Simulation summary

With DFT (r2SCAN), we obtain for Mg<sub>3</sub>Hf<sub>2</sub>O<sub>7</sub> (Cmc2<sub>1</sub>) (biaxially strained by +3% in the (001) plane) a calculated smallest valence-to-conduction band gap at the same k-point of 4.617 eV.